Simulation summary

r²SCAN predicts that Rh2GaB2 [I4/mmm] has a bare intraband plasma frequency ħω_p of 4.33 eV, a minimum unscreened plasma energy over polarizations of 2.71 eV, a lowest plasmon excitation energy of 10.27 eV, a solar-weighted absorptance of an optically thick sample of 49 %, a fraction of daylight transmitted by a 10-nm-thick film of 44 % and a width of the hyperbolic frequency range of 0.14 eV.
r²SCAN predicts that Sc4Ru3Ge [R-3m] has a worst-axis ρ0λ of 18.0 ×10⁻¹⁶ Ω m².
r²SCAN gives Ti5Ni3 [I4/mcm] an absorption cross section per unit volume of a small sphere in water from 400 to 700 nm of 13 μm²/μm³ and an absorption cross section per unit volume of a small sphere in water from 700 to 1350 nm of 4.8 μm²/μm³.
r²SCAN predicts that MnIr3Al2 [P-3m1] has a total magnetic moment per atom of 0.00 μB per atom.
r²SCAN+rVV10 predicts that LaY2ScAs4 [P2/m] has an average Bader charge of La of 1.63 e, an average Bader charge of Y of 1.81 e, an average Bader charge of Sc of 1.71 e and an average Bader charge of As of -1.74 e.
r²SCAN gives Li3CuS2 [Ibam] an electron effective mass of 0.39 m0.
HSE06 predicts that Mg2Hg2OF6 [Fd-3m] has a calculated direct band gap of 2.93 eV, a calculated energy gap including spin-orbit interaction of 2.67 eV and a calculated smallest same-k valence-to-conduction gap with SOC of 2.67 eV.
r²SCAN predicts that Y5Co [C2/m] has a formation energy from the elements of 0.01 eV per atom.
r²SCAN+rVV10 predicts that C13H13ClN4O [P-1] has a magnitude of the Cl quadrupole coupling constant of 67.9 MHz and a frequency of the uppermost Cl NQR line of 34.4 MHz.
r²SCAN predicts that Zr2Ti4Ga3C3 [C2/c] has a worst-axis ρ0λ of 74.8 ×10⁻¹⁶ Ω m².
r²SCAN+U+rVV10 gives K3NaFeCl6 [C2/m] an average Bader charge of K of 0.87 e, an average Bader charge of Na of 0.88 e, an average Bader charge of Fe of 1.34 e and an average Bader charge of Cl of -0.80 e.
r²SCAN+U predicts that KBe2MoF8 [R-3] has a magnitude of the Be quadrupole coupling constant of 0.585 MHz, a frequency of the uppermost Be NQR line of 0.293 MHz, a principal EFG component Vzz at the Mo site of -1.54 ×10²¹ V/m², a molybdenum electric field gradient (EFG) asymmetry parameter of 0.00, a magnitude of the Mo quadrupole coupling constant of 0.817 MHz and a frequency of the uppermost Mo NQR line of 0.245 MHz.
r²SCAN+rVV10 gives C8H5Cl2NO2S4 [P-1] an average Bader charge of C of 0.39 e, an average Bader charge of H of 0.02 e, an average Bader charge of O of -1.20 e, an average Bader charge of N of -1.22 e, an average Bader charge of S of 0.16 e and an average Bader charge of Cl of -0.12 e.
r²SCAN predicts that Sc5Sn2 [C2/c] has a formation energy from the elements of -0.46 eV per atom.
r²SCAN predicts that Au5As [P4/mmm] has an average imaginary part of the interband relative permittivity (800–2500 nm) of 44.
r²SCAN predicts that Ba2Pd6GaP [R-3m] has a first-neighbor distance r(Pd–P) of 2.36 Å, a first-neighbor distance r(Pd–Ga) of 2.52 Å and a first-neighbor distance r(Ba–Pd) of 3.34 Å.
HSE06 predicts that TlHgIrF6 [P-31c] has a calculated direct band gap of 2.54 eV, a calculated energy gap including spin-orbit interaction of 1.96 eV and a calculated smallest same-k valence-to-conduction gap with SOC of 2.14 eV.
r²SCAN predicts that ascharite (Mg2[B2O4(OH)](OH)) has a pressure derivative of the band gap of 69.8 meV/GPa, a calculated volume deformation potential of the band gap aV of -7.23 eV, a calculated hydrostatic deformation potential of the lowest direct gap (dE/d ln V) of -7.18 eV and a bulk modulus −V(∂P/∂V) of 103 GPa.
r²SCAN predicts that Y4RhSn8 [Pmm2] has a formation energy from the elements of -0.65 eV per atom.
r²SCAN gives MgPd2ZnGa [P21/m] a formation energy from the elements of -0.56 eV per atom.
HSE06 predicts that RbSrNbSe4 [P21/m] has a calculated electronic band gap of 2.41 eV.
r²SCAN gives Ca2Ag2Al [Immm] a bare plasma frequency ωpl of 4.32 eV, a root-mean-square Fermi velocity of 6.57 ×10⁵ m/s, a resistivity–mean free path product (ρλ) of 19.0 ×10⁻¹⁶ Ω m², a lowest Drude plasma frequency of 2.83 eV, a plasma frequency along the direction where it is highest of 5.63 eV and a product of resistivity and electron mean free path along the most favourable axis of 12.4 ×10⁻¹⁶ Ω m².
r²SCAN gives MgAs2O6 [P-31m] an elastic modulus c11 of 383 GPa, an elastic modulus c12 of 144 GPa, an elastic modulus c13 of 55.4 GPa, an elastic modulus c33 of 198 GPa, an elastic modulus c44 of 63.0 GPa and an elastic modulus c15 of 1.6 GPa.
r²SCAN predicts that Fe5Ga2Si [I4/mmm] has a principal EFG component Vzz at the Ga site of -3.37 ×10²¹ V/m², a gallium electric field gradient (EFG) asymmetry parameter of 0.00, a magnitude of the Ga quadrupole coupling constant of 13.9 MHz, a frequency of the uppermost Ga NQR line of 6.97 MHz, a principal EFG component Vzz at the Si site of -0.15 ×10²¹ V/m² and a silicon electric field gradient (EFG) asymmetry parameter of 0.00.